Formula & Space group & Case & Theory & Result \\
\hline
InSc4N5 & R-3m, no. 166 & ε_biax = +1.5% in the (0001) plane, all other strains zero & PET-OMAD-S (machine-learned potential) & strain energy per atom 7.962 meV per atom; mean biaxial stress (tension positive) 7.162 GPa \\
Mg2HgZnO4 & P4mm & +3.6% shear strain between [110] and [001] & PBE & strain energy per atom 1.841 meV per atom; shear stress component 1.398 GPa \\
AgMo & Cmmm, no. 65 & uniaxial ε_[100] = +2.4%, ε⊥ = 0 & MACE-MPA-0 (machine-learned potential) & strain energy per atom 7.232 meV per atom; applied uniaxial stress (σ > 0 for tension) 5.686 GPa \\
PbFCl-type bismuth oxide bromide & - & +0.75% [100] uniaxial strain & r2SCAN+D4 & strain energy per atom 0.328 meV per atom; applied uniaxial stress (σ > 0 for tension) 0.689 GPa \\
ZnCd3S3Se & R3m, no. 160 & +1.6% (10-10) biaxial strain & PET-OMat-S+D3(BJ) (machine-learned potential) & strain energy per atom 3.386 meV per atom; mean biaxial stress (tension positive) 1.360 GPa \\
SiO2 & C2 & -1.5% biaxial strain in the (001) plane & non-SCC DFTB (tight binding) & strain energy per atom 2.657 meV per atom; mean biaxial stress (tension positive) -1.756 GPa \\
bcc iron & Im-3m, no. 229 & ε_biax = +2% in the (001) plane, all other strains zero & PET-OMat-S (machine-learned potential) & strain energy per atom 8.108 meV per atom; mean biaxial stress (tension positive) 5.588 GPa \\
Sc7InN8 & P2/m & +1.5% biaxial strain in the (001) plane & PET-OMat-S+D3(BJ) (machine-learned potential) & strain energy per atom 7.154 meV per atom; mean biaxial stress (tension positive) 6.542 GPa \\